Simulation summary

At the a learned potential, in random cells that it relaxed and DFT didn't level, GaLaSi (I41md) (pair: Ga Si) shows an ordering energy ΔE_ord from a machine-learned interatomic potential, in cells optimised with that potential and not with DFT of 9 meV per atom.